indium monoarsenide (InAs) in F4̄3m, Shockley partial of 30° character, Burgers vector 1/6⟨112⟩, line along ⟨110⟩, glide plane (111), core structure: glide set, with its core atoms paired along the line, dipole array with cores 21 Å apart / DFT-r2SCAN (remark: not checked against measurements; the cell has little or no gap, so it may not be converged) / minimum In-As bond length at the In core: 2.60 Å / maximum In–As bond length at the In core: 2.74 Å / d_In-In (In core): 2.81 Å
Ti(NH₃)F₂* dissociation to Ti(NH₂)F₂* + H* on the TiN(100) surface exposing both N and Ti / RPBE//rev-vdW-DF2 (remark: the barrier may be too low, as DFT didn't follow the whole path) / ETS − EIS, with the adsorbed reactant as initial state: 0.72 eV
a-In–Ga–Zn–O with cation ratio In:Ga:Zn = 1:3:6, Zn atom (bonded to 4 O; to 3 O without the defect; 3.00 Å from the defect) at an O vacancy (charge +2; the missing O was bonded to 1 Ga and 2 Zn; nearest metals Ga at 1.8 Å, Zn at 2.6 Å, Zn at 3.0 Å, Zn at 3.3 Å and Zn at 3.5 Å) / HSE06 on r2SCAN geometries (remark: such values missed their lab check; a learned potential made the glass; includes a lasting rearrangement of the glass) / ⁶⁷Zn quadrupolar coupling constant C_Q: 21.7 MHz
YPt₂B in P6₂22, geometry optimized at the r²SCAN level / PBEsol + Boltzmann transport with a constant mean free path (remark: not checked against measurements) / orbital contribution to the transverse MR ratio (3-axis avg., B·λ = 100 T·nm): 2.3 % / orbital contribution to the transverse MR ratio (3-axis avg., B·λ = 1000 T·nm): 85 % / ordinary (orbital) longitudinal magnetoresistance averaged over three axes at a field–mean-free-path product of 100 T nm: 0.65 % / ordinary (orbital) longitudinal magnetoresistance averaged over three axes at a field–mean-free-path product of 1000 T nm: 13 %
a-ZrF₄, reaction Zr* + F* + Sn(acac)2(g) → Zr(acac)* + SnF(acac)(g) at a top Zr atom (originally bonded to 6 F), simulation cell with a 1.39 nm² cross-section parallel to the surface / r2SCAN+rVV10 (remark: not checked against measurements; one site of one small amorphous model) / ligand-uptake reaction energy: -0.95 eV
wet-etch step in which aqueous HF cleaves the Si-Si bond of the Si(GeH₃)₂(OH)-SiH₃ cluster representing SiGe, plus 3 explicit H2O, etchant conc. 1 M, proceeding associatively / ωB97M-V/C-PCM//B3LYP-D4 (remark: this method missed its lab check; the change with temperature is unreliable) / log10 of the reaction rate per bond in 1/s from the Eyring equation at 80 °C with 1 M etchant: -4.7
body-centred cubic W(110) / O / body-centred cubic W(110) stack with O at 15.8 × 10¹⁴ cm⁻², stacking from bottom to top, close-packed rows parallel / PBEsol + Landauer transport (remark: the same calculation in r2SCAN missed its lab check on sharp joins of pure metals; an idealized interface) / AR: 4.32 fΩ m² / mean electron reflectance: 79.3 % / Landauer conductance per unit cross-sectional area: 0.1838 ×10¹⁵ S/m²
NaAg₂ in Fd3̄m, geometry optimized at the r²SCAN level / DFT-r2SCAN / G/A (ballistic) across (001): 0.556 ×10¹⁵ S/m² / G/A (ballistic) across (110): 0.547 ×10¹⁵ S/m² / G/A (ballistic) across (111): 0.531 ×10¹⁵ S/m²
amorphous Ta2O5 with 4.7 OH per nm², reaction [C4H9S]* + MoO2Cl2 → Cl* + [C4H9S]MoO2Cl at a full inhibitor layer of butanethiol (bound by BuSH + OH* → C4H9S* + H2O; 3.1 per nm²), less one molecule per cell,, 1.27 nm² cell, gas at 10 Pa / transition-state theory on r2SCAN+rVV10 (remark: not checked against measurements; one patch of a glass that a learned potential made; the slab has a lower form; with estimated vibrations) / common logarithm of k_des in s⁻¹ for the volatile product at 400 °C: 11.8 / lg of the reactive collision probability at the surface at 400 °C: -1.4
nitrogen incorporated at one Al lattice site 4.7 Å beneath the Al-terminated (001) surface of CuAl₂ (θ), N does not stay on-site when relaxed / RPBE on rescaled rev-vdW-DF2 geometries (remark: the same calculation in rev-vdW-DF2 missed its lab check on pure metals; metastable, as a structure with a displaced host atom lies lower) / substitution energy of N for Al (N referenced to gas-phase NH₃ minus 3/2 H₂, Al to solid Al): 1.37 eV
zinc-blende AlAs in F-43m, vacancy of Al, in its lowest form at each charge / DFT-HSE06 (remark: the same atoms are lower as another defect; the spin is unsure; not checked against measurements) / lowest principal elastic dipole moment at charge +1 and EF = Ev (positive sign: defect expands the lattice): 1.4 eV / second-largest principal value of the elastic dipole tensor Pij at q = +1 with the Fermi level at the valence band edge (positive sign for expansion): 3.2 eV / most positive principal value of the elastic dipole tensor for charge state +1, Fermi level pinned at the VBM (positive for an expansive defect): 3.2 eV
body-centered cubic elemental sodium, geometry optimized at the r²SCAN level / LAK / ⟨vF⟩: 11.2 ×10⁵ m/s